When C on O's site in alpha-quartz SiO2 (P3221) (charge +2, atom: O with 1 C at 1.28 Å and 1 Si at 1.79 Å, 1.2 Å from the defect) is calculated with r²SCAN, the ground-state partial charge on oxygen from Bader analysis is -1.27 e and the change in O Bader charge relative to the perfect crystal is 0.35 e.